Calculated properties

Ba15CaZr4Ti12O48 [R3m] by HSE06 => computed band gap 4.27 eV
titanium orthosilicate [F4̄3m, cubic] by HSE06 => computed band gap 5.86 eV